Crystal & Case & Theory & Remark & Result \\
\hline
a-HfO$_2$ on a-Al$_2$O$_3$ & O vacancy (charge +2; 5.1 Å into the amorphous HfO2 from the interface; nearest its centre are Hf at 2.4 Å, O at 2.4 Å and O at 2.5 Å) in a stack & PBEsol on HSE06 geometries & atoms' shifts narrowly missed their lab check; one small model of the interface; includes a wider rearrangement of the stack & defect-induced initial-state Hf 4f binding-energy shift for one atom 2.7 Å from the defect center (higher-valued of 2 site types at that distance) 0.23 eV; initial-state O 1s BE shift due to the defect for the atom with the lower of 2 distinct values 2.8 Å from its center 0.36 eV; defect-induced initial-state O 1s binding-energy shift for one atom 2.8 Å from the defect center (higher-valued of 2 site types at that distance) 0.42 eV; initial-state Hf 4f BE with the defect minus that without it, for one atom 2.8 Å from the defect center 0.16 eV; initial-state O 1s BE with the defect minus that without it, for one atom 2.9 Å from the defect center 0.24 eV; mean defect-induced chemical shift of the oxygen 1s binding energy (initial state, 2 atoms at 3.1 Å from the defect centre) 0.31 eV \\
Ti$_3$AlC(001)/amorphous HfO$_2$/Ti$_3$AlC(001) & F on O's site (1.8 Å into the amorphous HfO2 from the electrode's outer plane; nearest its centre are F at 0.0 Å, Al at 1.9 Å and Hf at 2.3 Å) in a stack & PBEsol on r2SCAN geometries & atoms' shifts narrowly missed their lab check; one small model of the interface; the stack's own moments are left out & initial-state Hf 4f BE with the defect minus that without it, for one atom 3.5 Å from the defect center 0.02 eV; initial-state Hf 4f BE with the defect minus that without it, for one atom 3.7 Å from the defect center 0.15 eV; initial-state O 1s BE with the defect minus that without it, for one atom 3.7 Å from the defect center 0.05 eV \\